First-principles data

## threefold-coordinated Si atom bonded to two Si and one O, close to the interface of HfO2/SiO2 on Si(001), 0.5 Å into the Si from interface 4, the lower (001) face of Si against SiO2, total charge +1, reaction: Si-H + H in a bond of the channel → bare Si + H2
HSE06 + transition-state theory with a kT/h prefactor results
remark: one path at one site in one model; this method missed its lab check
base-10 logarithm of the zero-point-corrected forward rate in s⁻¹ at 125 °C: -1.6
base-10 logarithm of the zero-point-corrected forward rate in s⁻¹ at 400 °C: 4.5
log10 of the reverse-reaction rate per second with zero-point vibrational energy correction, 125 °C: 2.6
log10 of the reverse-reaction rate per second with zero-point vibrational energy correction, 400 °C: 7.1

## Ga-doped polar orthorhombic Hf0.5Zr0.5O2 (Pca2₁) with Ga on 6.25% of cation sites and charge-compensating vacancies on 1.56% of O sites, (001) film at -1% biaxial strain, one quasi-random Hf15Zr15Ga2O63 cell, lowest unconstrained path found for polarization reversal in 32 formula units
r²SCAN results
remark: not checked against measurements
polarization reversal barrier: 29.8 meV per formula unit

## F segregant at the N-terminated Cu(111)/TiN(111) coincidence interface, one solute atom per 0.66 nm², matched at 4:3 surface cells, rotated by 30°, TiN strained by -2.4% and -2.4%
r²SCAN results
remark: not checked against measurements; an idealized interface, with no sites tried inside the TiN
ΔE_seg^s, bulk Cu substitutional site → Cu fracture surface (negative if segregation is favored): -2.43 eV

## gaseous Rh(CO)(PH3)⁻, singlet, anion of: carbonyl(phosphine)rhodium
ωB97X-D3(BJ) results
zero-point energy correction: 0.923 eV
minimum harmonic frequency ω_min: 56 cm-1
harmonic wavenumber of the highest-frequency mode: 2366 cm-1

## m-hafnia, Cu_Hf defect
r²SCAN results
nearest-neighbor Cu-O distance (charge state -3): 1.92 Å
off-centre displacement of the Cu atom at charge -3: 0.94 Å

## MoBr4(ads) → MoBr3(ads) + Br(ads) on tetragonal MoSi2(110) (Mo/Si termination)
harmonic transition-state theory on rev-vdW-DF2 results
remark: this method missed its lab check on barriers
log10 of the rate constant of the forward reaction in s⁻¹ at 200 °C: 7.3
log10 of the rate constant of the forward reaction in s⁻¹ at 300 °C: 8.3
log10 of the rate constant of the forward reaction in s⁻¹ at 400 °C: 9.0
log10 of the reverse rate constant in s⁻¹ at 300 °C, per site at unit coverages: 10.8
log10 of the probability of reaction per surface impingement from the gas at 300 °C: 0.0

## bare Ru(0001), reaction Hf(MeCp)2Me(OMe) → C14H19HfO* + H* (by C-H scission; Hf(MeCp)2Me(OMe) = methoxo(methyl)bis(methylcyclopentadienyl)hafnium) at a full inhibitor layer of butylphosphonic acid (bound by BuPO3H2 → PC4H10O3* + ½ H2; 5.7 per nm²), less one molecule per cell,, 1.57 nm² cell
r2SCAN+rVV10 results
remark: not checked against measurements; a higher saddle may lie on the way; an unconfirmed saddle; the reference layer relaxed to a lower form
transition-state energy relative to the separated reactants: 2.51 eV
activation barrier from the adsorbed state: 3.26 eV
change in transition-state energy due to the inhibitor (inhibited − uninhibited, most favorable site on each): 4.84 eV

## interstitial O in amorphous InGaZnO4 (cooled at 270 K/ps), charge -2, as an oxide ion, with O bonded to Ga at 2.08 Å, Zn at 2.11 Å, In at 2.19 Å, In at 2.23 Å
r²SCAN results
remark: a learned potential made the glass
highest local vibrational mode frequency of the defect (harmonic, frozen host): 474 cm-1
Bader charge of that O: -1.31 e